transition-state theory on rev-vdW-DF2//r2SCAN+rVV10 (no better than guessing on published processes) gives the initial uptake of HfI4 after the inhibitor bis(dimethylamino)dimethylsilane (100 Pa; a layer with a one-molecule gap in each cell wherever it stays) on bare W(110) versus amorphous Si3N4 with 4.3 NH2 and 4.3 NH per nm² (precursor at 10 Pa) (remark: this method missed its lab check on sticking probabilities; first steps on ideal surfaces, not a film's selectivity; one patch of a glass that a learned potential made; the slab has a lower form; this approach missed its lab check on selectivity; uptake on Si3N4 may be too high; uptake on W(110) may be too high) a log10(R_W(110)/R_Si₃N₄) for uptake at 150 °C of 0.0, a log10(R_W(110)/R_Si₃N₄) for uptake at 250 °C of 0.0 and a log10(R_W(110)/R_Si₃N₄) for uptake at 350 °C of 0.0.